| formula | symmetry | case | theory | remark | result |
|---|---|---|---|---|---|
| gaseous OsS2 | - | name: osmium disulfide | B2GP-PLYP-D3(BJ)//ωB97X-D3(BJ) | not checked against measurements; spin-contaminated | adiabatic ionisation energy 8.44 eV |
| β-Si3N4 | P63/m | C on Si's site next to a vacancy of N, charge +1, on the N site with 3 Si at 1.73 Å | DFT (r2SCAN) | the vacancy's electrons may be shared out unevenly | net atomic charge from Bader analysis for one N atom 1.8 Å from the center of the defect -1.85 e; average net Bader charge of 2 nitrogen atoms at a distance of 1.9 Å from the defect centre -1.81 e; net atomic charge from Bader analysis for one Si atom 2.4 Å from the center of the defect 2.29 e; net atomic charge from Bader analysis for one Si atom 2.5 Å from the center of the defect 2.29 e; net atomic charge from Bader analysis for one N atom 2.8 Å from the center of the defect -2.28 e; average net Bader charge of 2 silicon atoms at a distance of 2.9 Å from the defect centre 3.07 e |
| polar o-ZrO2 with 6.25% of the cations replaced by Ti | - | (111) film at -1% biaxial strain, one quasi-random Zr30Ti2O64 cell, uniform polarization reversal with oxygen crossing the cation planes, through Pbcm | DFT-PBEsol | the same calculation in r2SCAN+rVV10 missed its lab check; real films switch at far lower fields | intrinsic coercive field for forward switching, from the steepest slope of the energy path 13.2 MV/cm; E_c (intrinsic, max. path slope, backward) 13.2 MV/cm |
| organosilicate glass (SiCOH) with two methyl groups to three Si (modelled as Si27C18O45H54) | - | reaction Si-CH3 + H2O → Si-OH + CH4 of one molecule with one Si-CH3 bond, at one 1.84 Å bond picked as typical, with the attacked Si bonded to 3 O and 1 C, and the leaving C to 3 H and 1 Si at angles of 110°, 111° and 111° to the bond, with the molecule beside it, before it reacts | r2SCAN+rVV10 | the glass is a bond-switching model | net atomic charge on the attacked Si (Bader) 3.15 e; partial charge (Bader) on the leaving C -0.73 e; net atomic charge of the molecule's O from Bader analysis -1.25 e; atoms-in-molecules (AIM) net charge of the transferred hydrogen 0.63 e |
| NH3 on clean monoclinic ZrO2(-111) | - | coverage 0.75 per nm², intact | RPBE-D3//r2SCAN+rVV10 | - | adsorption energy E_ads (negative = exothermic) -1.13 eV |
| 5-layer stack of MoS2 in AbA CaC BcB AbA BaB stacking | - | sites lettered from the bottom, anions in capitals | optB86b-vdW | not checked against measurements | mean electrostatic potential at the atomic positions in layer 2 referenced to that in layer 1 (bottom layer counted first) 66.6 mV; mean electrostatic potential at the atomic positions in layer 3 referenced to that in layer 2 (bottom layer counted first) 59.4 mV; mean electrostatic potential at the atomic positions in layer 4 referenced to that in layer 3 (bottom layer counted first) 57.8 mV; mean electrostatic potential at the atomic positions in layer 5 referenced to that in layer 4 (bottom layer counted first) -7.9 mV |
| the aqueous equilibrium C6H11N3O2²⁺ ⇌ C6H10N3O2⁺ + H⁺ | - | ligand, in any protonation state: L-histidinate | ωB97M-V/SMD//B3LYP-D4 with 12 explicit outer waters | the method's mean absolute error on like measurements is 1.1 log units | acid dissociation exponent at 25 °C 1.4; ΔG°_rxn(25 °C) 7.8 kJ/mol |
| amorphous mixed oxide of indium, gallium and zinc in the atomic proportions 2:1:1 | - | In atom (bonded to 5 O; 2.99 Å from the defect) at interstitial H (charge -1; as a hydroxyl; nearest metals Zn at 2.4 Å, Zn at 2.5 Å, In at 2.6 Å, In at 2.8 Å and In at 3.0 Å) | LAK on r2SCAN geometries | such values missed their lab check, which had only other elements; a learned potential made the glass; metals trap two of the electrons, and in HSE06 such forms are almost never as stable as charge +1 | ¹¹⁵In NQCC (C_Q) -118 MHz |
| (2×1)-reconstructed Si(100) surface with each dimer atom capped by a single H | - | etch step (*Si)2(*SiH)Si(CH3) + HCl(g) → (*Si)2SiCl(CH3) + *SiH2 (HCl breaking the Si-Si dimer bond), 1.18 nm² cell | transition-state theory on r2SCAN+rVV10 | this method missed its lab check on barriers | log10 of the reaction rate per free site in s⁻¹ from the gas phase at 1 Torr and 25 °C -14.7; log10 of the reaction rate per free site in s⁻¹ from the gas phase at 1 Torr and 250 °C -7.2; log10 of the reaction rate per free site in s⁻¹ from the gas phase at 1 Torr and 600 °C -3.0; log₁₀ of the surface reaction rate constant k (s⁻¹) from the adsorbed state at 25 °C -7.8 |
| C-type Y2O3 | - | vacant O site (Va_O), in its lowest form at each charge | DD-r2SCAN | not checked against measurements | relaxation volume (charge state +1, electron reservoir at the VBM) 0.9 Å^3; defect relaxation volume in charge state +1 at E_F = E_CBM 5.5 Å^3 |
| a-InZnO (In:Zn = 1:3) | - | Zn atom (bonded to 4 O at 1.90 to 2.05 Å) (the lower in coupling of 2 such), defect-free, quenched sample 3 | r2SCAN with semicore states | such values missed their lab check; a learned potential made the glass | ⁶⁷Zn quadrupolar coupling constant C_Q -26.9 MHz |
| amorphous mixed oxide of indium, gallium and zinc in the atomic proportions 10:1:1 | - | O atom (bonded to 2 In and 1 Ga at 1.87 to 2.21 Å), defect-free, quenched sample 4 | DFT (r2SCAN) | such values missed their lab check; a learned potential made the glass | nuclear quadrupole coupling constant C_Q of ¹⁷O 5.99 MHz; EFG tensor asymmetry 0.61 |
| H at an interstitial site in amorphous In-Ga-Zn oxide (In:Ga:Zn = 2:1:2 at. ratio) | - | 161-atom sample no. 7 | hybrid DFT (HSE06) | a learned potential made the glass; the activation energy is too high, to judge by measurements | long-range E_m from the lowest-energy site in the +1 charge state 1.42 eV |
| gas-phase abstraction pathway from SiH2Cl2 + CH3 to SiHCl2 + CH4 | - | - | transition-state theory with Eckart tunneling on PBE0-D3(BJ)//ωB97X-D3(BJ) | - | log10 rate constant (cm3 molecule-1 s-1, 100 °C, high-P limit) -13.7; log10 rate constant (cm3 molecule-1 s-1, 200 °C, high-P limit) -13.4; log10 rate constant (cm3 molecule-1 s-1, 300 °C, high-P limit) -13.2; log10 rate constant (cm3 molecule-1 s-1, 400 °C, high-P limit) -13.1 |
| 4H-SiC | - | Pd replacing C (Pd_C), on the 2b site with 4 Si neighbours at a mean 1.88 Å | r2SCAN with HSE06 band edges | - | E_ZPL (hole capture, initial charge +1) 1.75 eV; Franck–Condon shift for hole capture at charge +1 0.63 eV; mean phonon energy ħω for hole capture at q = +1 60 meV; classical energy barrier for hole capture by multiphonon emission at charge +1 0.50 eV; PL FWHM (300 K, hole capture, initial charge +1) 0.51 eV |
| C2H2/Ti5Si3(0001) with mixed Si/Ti termination | - | - | detailed balance with unit sticking on r2SCAN+rVV10//rev-vdW-DF2 | the same calculation in rev-vdW-DF2 missed its lab check on binding energies; run without spin, with rev-vdW-DF2's change with spin added; the program warned about an electronic state | log10 k_des (s⁻¹) at 200 °C -31.6; log10 k_des (s⁻¹) at 300 °C -23.1; log10 k_des (s⁻¹) at 400 °C -17.2 |